| formula | symmetry | case | theory | result |
|---|---|---|---|---|
| Nb2TiRe | P2/m, No. 10 | +2.4% biaxial strain in the (001) plane, other dimensions held | GGA-PBEsol | mean distance to the nearest neighbour 2.702 Å; shortest distance from Ti to its first shell of neighbours 2.706 Å; longest distance from Ti to its first shell of neighbours 3.233 Å |
| LiIr | P-6m2, No. 187 | +2.25% shear strain between [0001] and [11-20] | GGA-PBEsol | mean distance to the nearest neighbour 2.638 Å; shortest distance from Ir to its first shell of neighbours 2.638 Å; longest distance from Ir to its first shell of neighbours 2.686 Å |
| CoAl | P213, No. 198 | on the lattice of CoSi | GGA-PBE | mean distance to the nearest neighbour 2.311 Å; mean distance from the Al site to its 13 nearest neighbours 2.549 Å |
| zincblende MgS | - | +1.5% uniaxial strain along [111], other dimensions held | r²SCAN | mean distance to the nearest neighbour 2.462 Å; shortest distance from Mg to its first shell of neighbours 2.462 Å; longest distance from Mg to its first shell of neighbours 2.471 Å |
| rutile SnO2 | P42/mnm, No. 136 | +3% uniaxial strain along [001], other dimensions held | GGA-PBEsol | mean distance to the nearest neighbour 2.075 Å; shortest distance from O to its first shell of neighbours 2.075 Å; longest distance from O to its first shell of neighbours 2.106 Å |
| ReCoGe2 | P21, No. 4 | on the lattice of ReCoSi2 | GGA-PBEsol | mean distance to the nearest neighbour 2.341 Å; mean distance from the Ge site to its first shell of neighbours 2.369 Å |
| SnSiGe2 | R3m | +3% biaxial strain in the (0001) plane, other dimensions held | GGA-PBE | mean distance to the nearest neighbour 2.534 Å; shortest distance from Si to its first shell of neighbours 2.442 Å; longest distance from Si to its first shell of neighbours 2.588 Å |
| VO | I-4m2, No. 119 | on the lattice of FeO | LDA | mean distance to the nearest neighbour 1.879 Å; mean distance from the V site to its 4 nearest neighbours 1.879 Å |